GGA-PBEsol predicts that the neutral Vac_P defect (site 1 of 2) in ordered In0.5Ga0.5P0.5As0.5 (P2) (24-atom cell) has a computed gap between filled and empty levels of 0.000 eV.
HSE predicts that the neutral Cu_i defect in ordered Sn0.375Ge0.25Si0.375 (Pmm2) (32-atom cell) has a computed gap between filled and empty levels of 0.000 eV.
HSE gives the Cu_Ga defect in α-Ga2O3 (1 in 16) a computed gap between filled and empty levels of 2.939 eV, a net spin moment of the cell of 2 μB and a largest spin moment on one atom of 1.105 μB.
HSE gives a neutral Ge vacancy (site 6 of 7) in Ge7Si5 (Pm) (24-atom cell) a computed gap between filled and empty levels of 0.000 eV.